Simulation summary

Within PBE0-D3(BJ)/SMD//B3LYP-D4, the aqueous-phase oxidation of InCl2(H2O)-SbH2 (a model cluster for InSb) with H2O2 at the In-Sb bond (3 further explicit waters, etchant at 1 mol/L, multistep oxidation) (remark: this method missed its lab check; the metal has fewer neighbors than in many solids, so may react far more easily than its film; the metal may hold too few waters; ωB97M-V's barriers on metals are below measured ones) is found to have a Gibbs energy barrier at 25 °C (largest rise from the reactants or any minimum reached first) of 108.0 kJ/mol and a log10 of the Eyring rate per bond in s⁻¹ (25 °C, 1 mol/L of etchant) of -6.1. the aqueous cleavage of the Si-H bond of Si(OSiH3)2(SiH3)-H (a cluster model of silicon's native oxide) by acid hydrolysis with H3O⁺ (3 further explicit waters, etchant at 1 mol/L, direct path with no adduct) was studied in ωB97M-V/C-PCM//B3LYP-D4 (remark: this method missed its lab check; probably too high, as the hydronium must stay beside the bond), where its Gibbs energy barrier at 25 °C (largest rise from the reactants or any minimum reached first) equals 127.5 kJ/mol and its log10 of the Eyring rate per bond in s⁻¹ (25 °C, 1 mol/L of etchant) equals -9.5. the aqueous cleavage of the Si-O bond of Si(OH)3-OC2H5 (a cluster model of deposited SiO2) by water (helped by H3PO4) (3 further explicit waters, etchant at 1 mol/L, an alternative to the lowest path found, associative path) was studied in r²SCAN-D4/SMD//B3LYP-D4 (remark: this method missed its lab check), where its Gibbs energy barrier at 25 °C (largest rise from the reactants or any minimum reached first) equals 62.9 kJ/mol. the aqueous oxidation of the Ge-Si bond of GeF3-SiH3 (a cluster model of SiGe) by HO2⁻ (3 further explicit waters, etchant at 1 mol/L, an alternative to the lowest path found, multistep oxidation) was studied in r²SCAN-D4/SMD//B3LYP-D4 (remark: this method missed its lab check; rough, as a constrained structure stands in for a saddle; ωB97M-V's barriers for Ge and SiGe are far above those from measured etch rates), where its Gibbs energy barrier at 25 °C (largest rise from the reactants or any minimum reached first) equals 131.4 kJ/mol. Within ωB97M-V/C-PCM//B3LYP-D4, the Si–H hydrolysis step for Si(SiH3)2(OH)-H in water, facilitated by H3PO4 (silicon cluster model) (3 further explicit waters, etchant at 1 mol/L, associative path) (remark: this method missed its lab check) is found to have a Gibbs energy barrier at 25 °C (largest rise from the reactants or any minimum reached first) of 113.4 kJ/mol and a log10 of the Eyring rate per bond in s⁻¹ (25 °C, 1 mol/L of etchant) of -7.1. Within ωB97M-V/C-PCM//B3LYP-D4, Si–Ge bond cleavage in SiH(GeH3)(OH)-GeH3 (a cluster model of SiGe) by HF together with H3O⁺ in aqueous solution (3 further explicit waters, etchant at 1 mol/L, its parts already together, associative path) (remark: this method missed its lab check; ωB97M-V's barriers for Ge and SiGe are far above those from measured etch rates) is found to have a Gibbs energy barrier at 25 °C (largest rise from the reactants or any minimum reached first) of 117.0 kJ/mol and a log10 of the Eyring rate per bond in s⁻¹ (25 °C, 1 mol/L of preassociated etchant) of -7.7. Si–N bond cleavage by aqueous HF2⁻ in the silicon nitride cluster model Si(OH)3-NH2 (no further explicit waters, etchant at 1 mol/L, associative path) was studied in LC-ωPBE-D3(BJ)/SMD//B3LYP-D4 (remark: this method missed its lab check; with so few waters the barrier may be far off; ωB97M-V's Si-N barriers are far below those from measured etch rates), where its Gibbs energy barrier at 25 °C (largest rise from the reactants or any minimum reached first) equals 58.3 kJ/mol and its log10 of the Eyring rate per bond in s⁻¹ (25 °C, 1 mol/L of etchant) equals 2.6. the aqueous cleavage of the Si-H bond of Si-H at a corner of a ten-atom cage cut from silicon and capped with H, as on a (111) face (a cluster model of silicon) by F⁻ with NH4⁺ (3 further explicit waters, etchant at 1 mol/L, its parts already together, an alternative to the lowest path found, associative path) was studied in PBE0-D3(BJ)/SMD//B3LYP-D4 (remark: this method missed its lab check; rough, as a constrained structure stands in for a saddle), where its Gibbs energy barrier at 25 °C (largest rise from the reactants or any minimum reached first) equals 130.4 kJ/mol. the aqueous oxidation of the Si-P bond of SiH2(OH)-PH2 (a cluster model of phosphorus-doped silicon) by H2O2 with F⁻ (3 further explicit waters, etchant at 1 mol/L, its parts already together, multistep oxidation) was studied in PBE0-D3(BJ)/SMD//B3LYP-D4 (remark: this method missed its lab check), where its Gibbs energy barrier at 25 °C (largest rise from the reactants or any minimum reached first) equals 63.1 kJ/mol and its log10 of the Eyring rate per bond in s⁻¹ (25 °C, 1 mol/L of preassociated etchant) equals 1.7. the aqueous cleavage of the Si-N bond of Si(SiH3)(NH2)2-NHSiH3 (a cluster model of silicon-rich nitride) by HF with H3O⁺ (3 further explicit waters, etchant at 1 mol/L, its parts already together, associative path) was studied in PBE0-D3(BJ)/SMD//B3LYP-D4 (remark: this method missed its lab check; probably overstates the barrier, as another protonated group would leave first; ωB97M-V's Si-N barriers are far below those from measured etch rates), where its Gibbs energy barrier at 25 °C (largest rise from the reactants or any minimum reached first, even off the path) equals 41.6 kJ/mol and its log10 of the Eyring rate per bond in s⁻¹ (25 °C, 1 mol/L of preassociated etchant) equals 5.5. the aqueous cleavage of the Hf-O bond of Hf(OH)3-OHf(OH)3 (a cluster model of HfO2) by HF (6 further explicit waters, etchant at 1 mol/L, a path on which the metal first binds the new group) was studied in ωB97M-V/SMD//B3LYP-D4 (remark: this method missed its lab check; the metal has fewer neighbors than in many solids, so may react far more easily than its film; the metal may hold too few waters; ωB97M-V's barriers on metals are below measured ones; forms with a further bridge, which can be much lower, were left out), where its Gibbs energy barrier at 25 °C (largest rise from the reactants or any minimum reached first) equals 53.0 kJ/mol and its log10 of the Eyring rate per bond in s⁻¹ (25 °C, 1 mol/L of etchant) equals 3.5. Within LC-ωPBE-D3(BJ)/SMD//B3LYP-D4, aqueous-phase scission of the titanium–oxygen bond in Ti(OH)3-OTi(OH)3 (a molecular model for TiO2) by the HF2⁻ ion (4 further explicit waters, etchant at 1 mol/L, a path on which the metal first binds the new group) (remark: this method missed its lab check; the metal has fewer neighbors than in many solids, so may react far more easily than its film; the metal may hold too few waters; ωB97M-V's barriers on metals are below measured ones; forms with a further bridge, which can be much lower, were left out) is found to have a Gibbs energy barrier at 25 °C (largest rise from the reactants or any minimum reached first) of 35.6 kJ/mol and a log10 of the Eyring rate per bond in s⁻¹ (25 °C, 1 mol/L of etchant) of 6.6. Within ωB97M-V/SMD//B3LYP-D4, H3PO4 etching of the Sn-O bond of the Sn(OH)3-OIn(OH)2(H2O) cluster (model of an In, Ga, Zn or Sn oxide, e.g. IGZO or ITO) in water (3 further explicit waters, etchant at 1 mol/L, a second alternative to the lowest path found, a path on which the metal first binds the new group) (remark: this method missed its lab check; rough, as a constrained structure stands in for a saddle; the metal has fewer neighbors than in many solids, so may react far more easily than its film; the metal may hold too few waters; ωB97M-V's barriers on metals are below measured ones; forms with a further bridge, which can be much lower, were left out) is found to have a Gibbs energy barrier at 25 °C (largest rise from the reactants or any minimum reached first) of 63.8 kJ/mol. Within LC-ωPBE-D3(BJ)/SMD//B3LYP-D4, Zr–O bond scission in Zr(OH)3-OZr(OH)3, a molecular model of ZrO2, via acidic hydrolysis with H3O⁺ in water (3 further explicit waters, etchant at 1 mol/L, hydrolysis) (remark: this method missed its lab check; the metal has fewer neighbors than in many solids, so may react far more easily than its film; the metal may hold too few waters; ωB97M-V's barriers on metals are below measured ones; forms with a further bridge, which can be much lower, were left out) is found to have a Gibbs energy barrier at 25 °C (largest rise from the reactants or any minimum reached first) of 51.2 kJ/mol and a log10 of the Eyring rate per bond in s⁻¹ (25 °C, 1 mol/L of etchant) of 3.8. H3PO4-assisted hydrolysis of the Si-O bond of Si(CH2OH)(OH)2-OSiH3 in water (cluster model of a low-k film or silane monolayer) (3 further explicit waters, etchant at 1 mol/L, associative path) was studied in ωB97M-V/SMD//B3LYP-D4 (remark: this method missed its lab check), where its Gibbs energy barrier at 25 °C (largest rise from the reactants or any minimum reached first) equals 76.1 kJ/mol, its log10 of the Eyring rate per bond in s⁻¹ (25 °C, 1 mol/L of etchant) equals -0.5 and its log10 of the second-order Eyring rate constant per bond in L mol⁻¹ s⁻¹ (25 °C, dilute limit) equals -0.5. Within ωB97M-V/C-PCM//B3LYP-D4, aqueous Si–Br bond cleavage in SiH3-Br by H2O with the assistance of HF (3 further explicit waters, etchant at 1 mol/L, associative path) (remark: this method missed its lab check; another of the molecules may react from a side branch more easily; another path, with a much lower barrier, may be taken instead; rough, as its top isn't a saddle) is found to have a Gibbs energy barrier at 25 °C (largest rise from the reactants or any minimum reached first) of 33.1 kJ/mol and a log10 of the Eyring rate per bond in s⁻¹ (25 °C, 1 mol/L of etchant) of 7.0. the aqueous cleavage of the Si-N bond of Si(NHSiH3)2(NH2)-NH2 (a cluster model of silicon nitride) by HF with HCl (3 further explicit waters, etchant at 1 mol/L, its parts already together, associative path) was studied in PBE0-D3(BJ)/SMD//B3LYP-D4 (remark: this method missed its lab check; ωB97M-V's Si-N barriers are far below those from measured etch rates), where its Gibbs energy barrier at 25 °C (largest rise from the reactants or any minimum reached first) equals 56.7 kJ/mol and its log10 of the Eyring rate per bond in s⁻¹ (25 °C, 1 mol/L of preassociated etchant) equals 2.9. Within r²SCAN-D4/SMD//B3LYP-D4, aqueous Si–Si bond cleavage in SiHF2-SiH3 (a cluster model of silicon) by H2O with the assistance of NH3 (3 further explicit waters, etchant at 1 mol/L, an alternative to the lowest path found, associative path) (remark: this method missed its lab check) is found to have a Gibbs energy barrier at 25 °C (largest rise from the reactants or any minimum reached first) of 55.0 kJ/mol. Within DLPNO-CCSD(T)/CBS//B3LYP-D4 plus ωB97M-V/SMD solvation, the aqueous oxidation of the Si-H bond of SiH2(SiH3)-H (a cluster model of silicon) by H2O2 with F⁻ (3 further explicit waters, etchant at 1 mol/L, its parts already together, multistep oxidation) (remark: this method missed its lab check) is found to have a Gibbs energy barrier at 25 °C (largest rise from the reactants or any minimum reached first) of 119.8 kJ/mol and a log10 of the Eyring rate per bond in s⁻¹ (25 °C, 1 mol/L of preassociated etchant) of -8.2. Within ωB97M-V/C-PCM//B3LYP-D4, N(CH3)4⁺-assisted Ge–Si cleavage by aqueous OH⁻ in the GeH2(OH)-SiH3 model of SiGe (3 further explicit waters, etchant at 1 mol/L, its parts already together, associative path) (remark: this method missed its lab check; ωB97M-V's barriers for Ge and SiGe are far above those from measured etch rates) is found to have a Gibbs energy barrier at 25 °C (largest rise from the reactants or any minimum reached first) of 75.4 kJ/mol and a log10 of the Eyring rate per bond in s⁻¹ (25 °C, 1 mol/L of preassociated etchant) of -0.4. Within DLPNO-CCSD(T)/CBS//B3LYP-D4 plus ωB97M-V/SMD solvation, the aqueous-phase reaction in which the HO2⁻ anion oxidizes the Si-H bond of a Si(SiH3)F2-H cluster used to model silicon (3 further explicit waters, etchant at 1 mol/L, an alternative to the lowest path found, multistep oxidation) (remark: this method missed its lab check; rough, as a constrained structure stands in for a saddle) is found to have a Gibbs energy barrier at 25 °C (largest rise from the reactants or any minimum reached first) of 81.7 kJ/mol. Within PBE0-D3(BJ)/SMD//B3LYP-D4, cleavage of the Si–C bond in Si(OH)F2-CH3, a molecular model of low-k organosilicate glass, by aqueous HF + H3O⁺ (3 further explicit waters, etchant at 1 mol/L, its parts already together, an alternative to the lowest path found, associative path) (remark: this method missed its lab check) is found to have a Gibbs energy barrier at 25 °C (largest rise from the reactants or any minimum reached first) of 152.6 kJ/mol. the aqueous oxidation of the Si-P bond of SiH2(OH)-PH2 (a cluster model of phosphorus-doped silicon) by H2O2 with HCl (3 further explicit waters, etchant at 1 mol/L, its parts already together, a second alternative to the lowest path found, multistep oxidation) was studied in ωB97M-V/C-PCM//B3LYP-D4 (remark: this method missed its lab check; probably too high, as this functional overestimates saddles with a long O-O bond), where its Gibbs energy barrier at 25 °C (largest rise from the reactants or any minimum reached first) equals 98.4 kJ/mol. Within ωB97M-V/C-PCM//B3LYP-D4, Si–C bond cleavage by aqueous NH2O⁻ in the low-k organosilicate cluster model Si(OH)F2-CH3 (3 further explicit waters, etchant at 1 mol/L, associative path) (remark: this method missed its lab check) is found to have a Gibbs energy barrier at 25 °C (largest rise from the reactants or any minimum reached first, even off the path) of 129.8 kJ/mol and a log10 of the Eyring rate per bond in s⁻¹ (25 °C, 1 mol/L of etchant) of -10.0.